Task: estimate the r2SCAN on HSE06 geometries result for an Os<sub>Ti</sub> center in tetragonal strontium titanate (charge 0, spin 1, about C1 symmetry, nucleus: O with 1 Ti at 1.89 Å, 1 Os at 2.00 Å and 2 Sr at 2.69 to 2.70 Å, 2.0 Å from the atom with the most spin) (remark: some of the distortion may be the host's own).
Answer: quadrupole coupling eQVzz/h of ¹⁷O -3.46 MHz and net spin on the atom (in its Voronoi cell) 0.051 electrons